Mg2Rh3In3 (space group Immm) | r²SCAN | mean Bader basin volume V_Bader of Mg 6.2 Å^3 | mean Bader basin volume V_Bader of Rh 23.1 Å^3 | mean Bader basin volume V_Bader of In 18.2 Å^3
LiGa(CO₃)₂ (space group No. 148) | r²SCAN | size of the O NMR quadrupolar coupling CQ 7.87 MHz | O NQR frequency ν_NQR (highest line) 2.11 MHz
Ba₂ZnGe₃ (barium zinc germanide) (space group No. 69) | r²SCAN | density of states at the Fermi level 0.47 per eV per atom
KGaTe2 (space group C2/c) | r2SCAN+rVV10 | electron effective mass m* 0.43 m_e
CdBe₂Se₃ (cadmium beryllium selenide) (space group No. 43) | r²SCAN | theoretical energy gap 2.91 eV
TaNb14Ge (space group P4/mmm) | r²SCAN | number of 5d electrons per tantalum atom in filled states 3.9 | band center ε_5d − EF of occupied Ta states -1.75 eV | number of 4d electrons per niobium atom in filled states 4.2 | band center ε_4d − EF of occupied Nb states -1.73 eV | number of 4s electrons per germanium atom in filled states 1.3 | band center ε_4s − EF of occupied Ge states -9.35 eV
EuTiO₃Cl (space group No. 12) | r²SCAN | stiffness matrix element C46 3.2 GPa
Ti₅Sb₃ (titanium antimonide) (space group No. 193) | r²SCAN | net spin moment with SOC 1.76 μB per formula unit
C17H9ClO3 (space group P-1) | r2SCAN+rVV10 | mh* along [11̄0] 2.9 m_e
LiTl2ScBr6 (space group P21/c) | r2SCAN+rVV10 | Li-site Vzz -0.008 ×10²¹ V/m² | Li-site field-gradient asymmetry parameter 0.72 | size of the Li NMR quadrupolar coupling CQ 0.0080 MHz | Li NQR frequency ν_NQR (highest line) 0.0043 MHz | Tl-site Vzz -3.65 ×10²¹ V/m² | Tl-site field-gradient asymmetry parameter 0.95
cadmium selenite (space group No. 62) | r²SCAN | pressure coefficient of the band gap dE_g/dP 38.7 meV/GPa | theoretical bandgap volume deformation potential αV -3.19 eV | theoretical slope of the minimum direct gap vs. ln(V/V0) -3.38 eV | modulus of hydrostatic compression 82.4 GPa
Ba₂Pt₄SnGe₃ (barium platinum tin germanide) (space group No. 115) | r²SCAN | reflectivity (450 nm) 47 % | reflectivity (550 nm) 60 % | reflectivity (633 nm) 60 % | reflectivity (650 nm) 60 %
intermetallic Nb₂Fe₃Pt (space group No. 194) | r²SCAN | magnetization M 0.00 μB per atom
PtSbS₄ (space group No. 12) | r2SCAN+rVV10 | stiffness matrix element C11 35.0 GPa | stiffness matrix element C12 15.9 GPa | stiffness matrix element C13 27.1 GPa | stiffness matrix element C22 141 GPa | stiffness matrix element C23 48.0 GPa | stiffness matrix element C33 82.8 GPa
YCu3Ga2 (space group P63/mmc) | r²SCAN | nearest-neighbour bond length d(Cu–Ga) 2.39 Å | NN Cu–Cu separation 2.61 Å | nearest-neighbour bond length d(Y–Ga) 3.03 Å
Ta₂Ni₂₁B₆ (tantalum nickel boride) (space group No. 225) | r²SCAN | mean Bader basin volume V_Bader of Ta 12.9 Å^3 | mean Bader basin volume V_Bader of Ni 10.2 Å^3 | mean Bader basin volume V_Bader of B 7.1 Å^3
copper antimony ditelluride (space group No. 33) | r2SCAN+rVV10 | number of 3d electrons per copper atom in filled states 9.8 | normalized first moment of the occupied Cu 3d projected density of states about the VBM -2.60 eV | number of 5s electrons per antimony atom in filled states 1.9 | normalized first moment of the occupied Sb 5s projected density of states about the VBM -9.37 eV | number of 5p electrons per antimony atom in filled states 2.8 | normalized first moment of the occupied Sb 5p projected density of states about the VBM -3.78 eV
C23H28N2O5 (space group C2) | r2SCAN+rVV10 | stiffness matrix element C46 1.7 GPa
Gd₂O₂(SeO₄) (space group No. 121) | r²SCAN | hole effective mass mh* in the (001) plane 1.6 m_e
intermetallic IrSn₄ (space group No. 68) | r²SCAN | formation enthalpy -0.15 eV/atom
intermetallic Pr₃Ag₄Sn₄ (space group No. 71) | r²SCAN (remark: 4f levels left out) | theoretical band gap with SOC 0.00 eV
In2CrZr2Se6 (space group C2/m) | r2SCAN+rVV10 shifted to the HSE06 gap | theoretical absorption onset relative to the band gap 0.31 eV | direct optical absorption onset E_onset at 10 μm⁻¹ 0.86 eV | optical absorption coefficient for vertical transitions at a wavelength of 589 nm 24 per μm | theoretical maximum power conversion efficiency of a 0.5 μm thick solar cell from direct absorption 8.8 %
aminophenazone (space group No. 4) | r2SCAN with spin–orbit coupling | spin splitting ΔEVB 0.00 meV | SOC-induced conduction-band spin splitting 0.00 meV
CuInMo₂O₈ (copper indium molybdenum oxide) (space group No. 15) | r²SCAN | average net Bader charge per Cu atom 1.06 e | average net Bader charge per In atom 2.06 e | average net Bader charge per Mo atom 2.79 e | average net Bader charge per O atom -1.09 e
intermetallic CoAl₅ (space group No. 140) | r²SCAN | Re(ε) at 633 nm 8.8 | imaginary permittivity ε″ at 633 nm 33
FePd₆Te (iron palladium telluride) (space group No. 123) | r²SCAN | relative change in magnetic moment per unit volumetric strain, (dM/M)/(dV/V) 0.48 | modulus of hydrostatic compression 159 GPa
CsCl-type TmAu (space group No. 221) | r²SCAN | formation enthalpy -0.98 eV/atom
intermetallic Ca₂CuSn₆ (space group No. 38) | r²SCAN | CIELAB lightness L* 84 | CIELAB a* 1 | b* coordinate in CIELAB colour space 3 | CIELAB chroma 3
intermetallic LaSc₂Ag (space group No. 123) | r²SCAN | CIELAB lightness L* 82 | CIELAB a* -4 | b* coordinate in CIELAB colour space -1 | CIELAB chroma 4
Hf₂GeSb₃ (space group No. 115) | r²SCAN | Hf-site Vzz -7.31 ×10²¹ V/m² | Hf-site field-gradient asymmetry parameter 0.11 | size of the Hf NMR quadrupolar coupling CQ 596 MHz | Hf NQR frequency ν_NQR (highest line) 128 MHz | Ge-site Vzz -16.7 ×10²¹ V/m² | Ge-site field-gradient asymmetry parameter 0.00
RaZrN₂ (radium zirconium nitride) (space group No. 129) | r²SCAN | formation enthalpy -1.43 eV/atom
Ba4AgIn2 (space group I4/mmm) | r²SCAN | mean Bader basin volume V_Bader of Ba 35.4 Å^3 | mean Bader basin volume V_Bader of Ag 46.7 Å^3 | mean Bader basin volume V_Bader of In 54.0 Å^3